Compound & Symmetry & Case & Theory & Remark & Result \\
\hline
MnFeNi & I4mm & (100) surface, 3.6 Å film & WC & - & N(E) within ~0.2 eV of EF 1.173 states/eV per atom; spin polarization near the Fermi level -35.68 %; highest spin moment of any atom 3.835 μB \\
SbNbTe4 & Pmn21, No. 31 & nanosheet, 2 monolayers & PBE+D3(BJ) & - & N(E) within ~0.2 eV of EF 0.540 states/eV per atom \\
LiPd2Sb(110) surface & Fm-3m, No. 225 & t_film = 9.0 Å & DFT (r2SCAN) & - & N(E) within ~0.2 eV of EF 0.480 states/eV per atom \\
Ag2CuIn(11-20) surface & P3m1, No. 156 & t_film = 6.0 Å & DFT (r2SCAN) & doubtful & N(E) within ~0.2 eV of EF 0.376 states/eV per atom \\
HfRh3 & Pm-3m & (111) surface, 9.1 Å film & optB86b-vdW & - & N(E) within ~0.2 eV of EF 1.041 states/eV per atom \\
Ni3Sn-type Ti3In(0001) surface & - & t_film = 9.5 Å & DFT-PBEsol & - & N(E) within ~0.2 eV of EF 1.676 states/eV per atom \\
SnCuO2 & P4mm & sheet, 3 layers & PBE+D3 & doubtful & N(E) within ~0.2 eV of EF 0.339 states/eV per atom \\
CoCu2 & - & (001) slab, about 11 Å thick, with nickel in place of the outermost copper & DFT-PBEsol & - & N(E) within ~0.2 eV of EF 1.140 states/eV per atom; spin polarization near the Fermi level -72.31 %; highest spin moment of any atom 1.715 μB \\